| Formula | Case | Method | Remark | Segregation energy from a substitutional site in bulk Cu (negative if bound) [eV] |
|---|---|---|---|---|
| S at the Σ13 symmetric tilt grain boundary of fcc Cu with boundary plane (320) and tilt axis [001] | substituting on the most open Cu site, one solute atom per 0.69 nm² | DFT-r2SCAN | this method missed its lab check | -0.37 |